Simulation summary

At the transition-state theory on HSE06-D3(BJ)//r²SCAN+rVV10 with a CCSD(T) cluster correction level, the reaction O-BCl2* + H2 → O-BHCl* + HCl (co-reactant's ligand exchange; following O-H* + BCl3 → O-BCl2* + HCl; the grafted B is bonded to one O of the surface) on OH-terminated α-cristobalite SiO2(101) with 4.9 OH nm⁻² as single silanols (1.63 nm² cell) (remark: r2SCAN+rVV10 missed its lab check on barriers) shows a log10 of the rate of crossing the barrier in s⁻¹ (from the gas at 1 Torr, per free site, 100 °C) of -20.8, a log10 of the rate of crossing the barrier in s⁻¹ (from the gas at 1 Torr, per free site, 200 °C) of -15.6, a log10 of the rate of crossing the barrier in s⁻¹ (from the gas at 1 Torr, per free site, 300 °C) of -12.2 and a log10 of the rate of crossing the barrier in s⁻¹ (from the gas at 1 Torr, per free site, 400 °C) of -9.9.
At the r²SCAN level, P substituting for Si at the (111) twin boundary in MnP-type NiSi (0.88 solute atoms per nm²) (remark: not checked against measurements) shows a segregation energy from the same sort of site in bulk NiSi (negative if bound) (most stable site) of -0.41 eV.
At the r²SCAN+rVV10 on rev-vdW-DF2 geometries level, an ordered monolayer of C6H6O (R-OH → RO* + ½ H2, R = phenyl) on (111) face of bare iridium (4.49 molecules per nm², 2 per cell) (remark: not checked against measurements) shows a work function of the uncoated surface of 5.64 eV.
At the ωB97M-V//ωB97X-D3(BJ) level, the gas-phase ligand-exchange reaction InH2Cl + SiH4 → InH3 + SiH3Cl (remark: not checked against measurements) shows a reaction enthalpy at 298 K of 36.3 kJ/mol, a Gibbs energy of reaction at 100 °C and 1 bar of 36.6 kJ/mol, a Gibbs energy of reaction at 200 °C and 1 bar of 36.7 kJ/mol, a Gibbs energy of reaction at 300 °C and 1 bar of 36.7 kJ/mol and a Gibbs energy of reaction at 400 °C and 1 bar of 36.7 kJ/mol.
According to r²SCAN+rVV10 with HSE06 band edges, interstitial F in galena (PbS) (Fm-3m) (in the growth that favours it most, with chemical potentials relative to the elements of -3.22 eV for F) (remark: a lower state may be missing; not checked against measurements) has a formation energy with Fermi level at valence band top (charge +1) of 1.68 eV, a formation energy with Fermi level at valence band top (charge -1) of 0.91 eV and a formation energy with Fermi level in mid gap of 0.51 eV.
At the rev-vdW-DF2//r²SCAN+rVV10 level, the etch step COF2(g) → COF (on 1 P) + F (on 1 Ga) (COF2 breaking its C-F bond) on clean GaP(110) slab (1.25 nm² cell) (remark: not checked against measurements; the path starts from an adduct; the saddle covers only a later part of the step) shows an activation barrier (from the adsorbed state) of 0.05 eV, a transition-state energy (relative to the separated reactants) of -0.62 eV and an overall barrier (largest rise from any state to a later one) of 0.05 eV.
According to r²SCAN+rVV10, polar orthorhombic (Pca21) Hf0.5Zr0.5O2 with Sc on 3.12% of the cation sites and P on 3.12% of the cation sites (stress-free, one quasi-random Hf15Zr15ScPO64 cell, uniform polarization reversal with the polar and spacer layers swapping roles) (remark: this method missed its lab check; real films switch at far lower fields) has an intrinsic coercive field from the path's steepest slope (forward) of 24.4 MV/cm and an intrinsic coercive field from the path's steepest slope (backward) of 19.5 MV/cm.
According to rev-vdW-DF2, cyclo[CH2CH2CH2CH2CH2] adsorbed on Al-terminated D0₂₃-ZrAl3(110) has a zero-point energy change on adsorption of -0.01 eV, a net Bader charge on the adsorbate of -0.09 e, a work function change on adsorption (one adsorbate per 1.47 nm²) of -0.12 eV and a highest harmonic wavenumber of the adsorbate of 2992 cm-1.